Calculated properties

According to r2SCAN+rVV10, InY2NaSe4 (C2/m, monoclinic) has a density of 4.89 g/cm³, an energy above competing phases of 33 meV/atom and a cohesive energy of 4.64 eV/atom.

According to r2SCAN+rVV10, Ge2Te3 (R3) has a density of 3.64 g/cm³, an energy above competing phases of 76 meV/atom and a cohesive energy of 3.11 eV/atom.

According to DFT (PBEsol), Ni3MgC (Pm-3m, cubic) has a density of 6.57 g/cm³ and a states at Fermi level of 1.07 per eV per atom.

According to r2SCAN+rVV10, Ca3B2O4F4 (C2, monoclinic) has a density of 3.00 g/cm³, an energy above competing phases of 125 meV/atom and a cohesive energy of 6.09 eV/atom.

At the r2SCAN meta-GGA level, ReAg3O5 (R-3, rhombohedral) shows a density of 6.45 g/cm³, an energy above competing phases of 129 meV/atom, a cohesive energy of 4.24 eV/atom and a states at Fermi level of 0.09 per eV per atom.

According to r2SCAN meta-GGA, TaAlEu2O6 (R-3, rhombohedral) has a density of 8.61 g/cm³, an energy above competing phases of -34 meV/atom and a cohesive energy of 6.63 eV/atom.

At the r2SCAN meta-GGA level, AlSrSiH (P3m1, trigonal) shows a density of 3.12 g/cm³, an energy above competing phases of -54 meV/atom and a cohesive energy of 3.62 eV/atom.

At the DFT (PBE) level, CoHfTiO5 (Cmc21) shows a density of 6.03 g/cm³ and a cohesive energy of 6.61 eV/atom.

According to r2SCAN meta-GGA, PuNa2F6 (Immm, orthorhombic) has a density of 5.50 g/cm³, an energy above competing phases of 7 meV/atom and a cohesive energy of 4.73 eV/atom.

At the r2SCAN meta-GGA level, Pd3Pb2Se2 (R-3m) shows a density of 9.73 g/cm³, an energy above competing phases of 6 meV/atom, a cohesive energy of 3.74 eV/atom and a states at Fermi level of 0.38 per eV per atom. In the lab, Pd3Pb2Se2 (phase not stated) shows a density of 9.89 g/cm³ (experimental density).

According to r2SCAN+rVV10, Ac2SrTe4 (C2/m, monoclinic) has a density of 5.73 g/cm³, an energy above competing phases of 89 meV/atom and a cohesive energy of 4.67 eV/atom.

At the r2SCAN meta-GGA level, GaMnAs2 (I-42d, tetragonal) shows a density of 4.93 g/cm³, an energy above competing phases of 176 meV/atom, a cohesive energy of 3.23 eV/atom and a states at Fermi level of 0.21 per eV per atom.

At the r2SCAN+rVV10 level, PbCu2Br6 (P21) shows a density of 5.30 g/cm³, an energy above competing phases of 45 meV/atom and a cohesive energy of 2.84 eV/atom.

At the r2SCAN meta-GGA level, Fe2SrO4 (Cmcm, orthorhombic) shows a density of 5.49 g/cm³ and a cohesive energy of 5.26 eV/atom.

At the r2SCAN meta-GGA level, Pt2HfTh (P21/m, monoclinic) shows a density of 15.46 g/cm³, an energy above competing phases of 28 meV/atom, a cohesive energy of 7.15 eV/atom and a states at Fermi level of 0.56 per eV per atom.

According to r2SCAN+rVV10, AgI (P63/mmc, hexagonal) has a density of 6.89 g/cm³, an energy above competing phases of 23 meV/atom and a cohesive energy of 2.56 eV/atom. When AgI (phase not stated) is measured, the cohesive energy is 109 kcal/mol, or 2.36 eV per atom (four-coordinate structure). When AgI (β, wurtzite, P63mc) is measured, the density is 5.67 g/cm³.

At the r2SCAN meta-GGA level, ZnCaGe (P63/mmc, hexagonal) shows a density of 4.56 g/cm³, an energy above competing phases of -86 meV/atom, a cohesive energy of 3.10 eV/atom and a states at Fermi level of 0.10 per eV per atom.

According to r2SCAN meta-GGA, Rb2C3O6 (P2/m, monoclinic) has a density of 2.66 g/cm³ and a cohesive energy of 5.31 eV/atom.

At the r2SCAN+U level, VMnCuO6 (P21/m, monoclinic) shows a density of 4.12 g/cm³ and an energy above competing phases of 143 meV/atom.

At the DFT (PBE) level, CrNaO2 (P63mc, hexagonal) shows a density of 4.24 g/cm³, an energy above competing phases of 28 meV/atom and a cohesive energy of 4.74 eV/atom.

At the r2SCAN meta-GGA level, HoKO2 (R-3m, rhombohedral) shows a density of 6.22 g/cm³ and an energy above competing phases of -157 meV/atom. In the lab, HoKO2 (R-3m) shows a density of 6.15 g/cm³ (α-NaFeO2 type, X-ray density).

At the r2SCAN+rVV10 level, Eu4BiSbO (I4mm) shows a density of 7.94 g/cm³, an energy above competing phases of 0 meV/atom, a cohesive energy of 4.32 eV/atom and a states at Fermi level of 0.08 per eV per atom.

At the r2SCAN meta-GGA level, OsMg2LiH5 (P4/nmm, tetragonal) shows a density of 5.30 g/cm³ and a cohesive energy of 3.06 eV/atom.

At the r2SCAN meta-GGA level, CoTi2H6 (Fm-3m, cubic) shows a density of 4.48 g/cm³, a cohesive energy of 3.38 eV/atom and a states at Fermi level of 0.329 per eV per atom.

At the r2SCAN+U level, Ba2MnNbO6 (I4/mmm) shows a density of 6.39 g/cm³ and an energy above competing phases of 2 meV/atom.

At the r2SCAN meta-GGA level, Sn13Ni4Ca7 (P4/m, tetragonal) shows a density of 5.93 g/cm³, an energy above competing phases of -1 meV/atom, a cohesive energy of 3.67 eV/atom and a states at Fermi level of 0.43 per eV per atom.

At the r2SCAN meta-GGA level, Rh2CuIn (Fm-3m) shows a density of 10.89 g/cm³, a cohesive energy of 4.51 eV/atom and a states at Fermi level of 0.75 per eV per atom.

At the r2SCAN+U level, Mo2CrLiO8 (P1, triclinic) shows a density of 4.89 g/cm³ and an energy above competing phases of 10 meV/atom.

According to DFT (PBE), Ir3Os2Ta2Zr3 (Immm, orthorhombic) has a density of 14.98 g/cm³, a cohesive energy of 7.97 eV/atom and a states at Fermi level of 0.47 per eV per atom.

According to r2SCAN+rVV10, MnCr2TiS6 (P-31m) has a density of 3.71 g/cm³, an energy above competing phases of 33 meV/atom and a cohesive energy of 4.63 eV/atom.

At the r2SCAN meta-GGA level, NiCoMn4Ge4 (Pmn21, orthorhombic) shows a density of 7.27 g/cm³, an energy above competing phases of 27 meV/atom, a cohesive energy of 3.98 eV/atom and a states at Fermi level of 0.42 per eV per atom.

At the r2SCAN+U level, FeAgCsF6 (C2/c, monoclinic) shows a density of 4.42 g/cm³ and an energy above competing phases of 2 meV/atom.